Calculated properties

We ran DFT-LDA on $\mathrm{Bi_{Sb}}$ in rhombohedral La$_3$Mn$_2$Sb$_3$O$_{14}$ (No. 166) (on 1 of 6 sublattice sites) and found that its net spin moment of the cell is 18 μB and its largest spin moment on one atom is 4.761 μB.
When $\mathrm{Ta_{Zn}}$ in orthorhombic copper zinc silicon sulfide (Cu$_2$ZnSiS$_4$) (No. 31) (on 1 of 4 sublattice sites) is calculated with AM05, the net spin moment of the cell is 0.997 μB and the largest spin moment on one atom is 0.574 μB.
We ran DFT (PBEsol) on $\mathrm{Se_{Cl}}$ (site 1 of 3) in monoclinic CsCaMnCl$_6$ (No. 5) (on 1 of 18 sublattice sites) and found that its net spin moment of the cell is 11 μB and its largest spin moment on one atom is 3.649 μB.
We ran r2SCAN meta-GGA on Sb substituting for Bi in MnBiNbO5 (P1) (1 in 4) and found that its net spin moment of the cell is 0.000 μB and its largest spin moment on one atom is 4.307 μB.
When $\mathrm{F_{i}}$[0] in trigonal ZrP$_2$O$_6$F$_2$ (No. 147) (33 atoms/cell) is calculated with r2SCAN+D3(BJ) (remark: doubtful), the net spin moment of the cell is 0.995 μB.
We ran HSE06 hybrid DFT on $\mathrm{Cl_{Se}}$ (site 2 of 9) in a sheet of HfSn$_4$SSe$_9$ (on 1 of 18 sublattice sites) (remark: doubtful) and found that its net spin moment of the cell is 0.000 μB and its largest spin moment on one atom is 0.000 μB.
When $\mathrm{Ta_{Ca}}$ in monoclinic calcium tungstate (CaWO$_4$) (No. 15) (on 1 of 4 sublattice sites) is calculated with HSE06 hybrid DFT (remark: doubtful), the net spin moment of the cell is 0.500 μB and the largest spin moment on one atom is 0.582 μB.
When $\mathrm{Bi_{Pb}}$ (site 2 of 2) in rhombohedral Pb$_2$TiSnO$_6$ (No. 146) (on 1 of 8 sublattice sites) is calculated with r2SCAN meta-GGA, the net spin moment of the cell is 1 μB and the largest spin moment on one atom is 0.203 μB.
We ran DFT-LDA on $\mathrm{Cd_{In}}$ (site 3 of 3) in rhombohedral In$_3$Ga$_3$AlP$_7$ (No. 160) (on 1 of 9 sublattice sites) (remark: doubtful) and found that its net spin moment of the cell is 0.119 μB and its largest spin moment on one atom is 0.008 μB.
When $\mathrm{Hf_{Ca}}$ (site 2 of 3) in breyite (calcium metasilicate) (No. 2) (on 1 of 6 sublattice sites) is calculated with DFT (PBEsol) (remark: doubtful: the moment doesn't fit the electron count, so bands are partly filled on this k-mesh), the net spin moment of the cell is 1.888 μB and the largest spin moment on one atom is 0.685 μB.
We ran r2SCAN+D3(BJ) on the neutral niobium vacancy in Dion–Jacobson layered perovskite CsBiNb₂O₇ (calculated in a cell of 44 atoms) and found that its net spin moment of the cell is 3 μB and its largest spin moment on one atom is 0.664 μB.
When N substituting for O (5-fold site) in Na2BaMgP2O8 (P-3) (1 in 24) is calculated with r2SCAN meta-GGA, the net spin moment of the cell is 1 μB and the largest spin moment on one atom is 0.549 μB.
When As substituting for Si in MgSiO3 post-perovskite (Cmcm) (1 in 12) is calculated with MGGAC, the net spin moment of the cell is 1.004 μB and the largest spin moment on one atom is 0.305 μB.
When $\mathrm{Hf_{Am}}$ in hexagonal RbAmCO$_5$ (No. 194) (on 1 of 6 sublattice sites) is calculated with DFT (PBEsol), the net spin moment of the cell is 19 μB and the largest spin moment on one atom is 3.214 μB.
We ran DFT (PBEsol) on $\mathrm{Ir_{Ge}}$ (site 1 of 2) in orthorhombic germanium disulfide (GeS$_2$) (No. 43) (with 8.33% iridium) and found that its net spin moment of the cell is 1 μB and its largest spin moment on one atom is 0.351 μB.
When $\mathrm{Va_{Al}}$[0] (site 1 of 2) in tetragonal Al$_3$B$_2$As$_5$ (No. 119) (50 atoms/cell) is calculated with TM (remark: doubtful), the net spin moment of the cell is 0.476 μB and the largest spin moment on one atom is 0.074 μB.